First-principles data

Within GGA-PBEsol, ReNaF6 [Fm-3m, #225] is found to have a bulk modulus of 24 GPa.
Within GGA-PBEsol, HgNi2AgSc4 [R-3m, #166] is found to have a bulk modulus of 104 GPa.
Within r²SCAN, ScLiRb2H6 [Fm-3m, #225] is found to have a bulk modulus of 24 GPa.
Within GGA-PBEsol, Zr3Ta5N6 [C2/m] is found to have a bulk modulus of 281 GPa.
Within SevenNet-0 (machine-learned potential), MoNbRu4Co2 [Pmm2] is found to have a bulk modulus of 230 GPa.
KHCl2 [R-3m, #166] was studied in GGA-PBEsol, where its bulk modulus equals 12 GPa.
Within GGA-PBEsol, Ba2IrAl [R3m] is found to have a bulk modulus of 20 GPa.
BeCu3S4 [P-43m] was studied in GGA-PBEsol, where its bulk modulus equals 97 GPa.